Calculated properties

| crystal | space group | functional | long-wavelength index of refraction | optical dielectric constant | refractive index at 589 nm | Δn (long-wavelength limit) | birefringence at a wavelength of 589 nm | threshold energy for direct absorption of 1 per micrometer [eV] |
|---|---|---|---|---|---|---|---|---|
| Ag3Dy2CsTe5 | #63 | r2SCAN+rVV10 shifted to the HSE06 gap | 2.88 | 8.32 | 3.52 | 0.156 | 0.220 | 2.09 |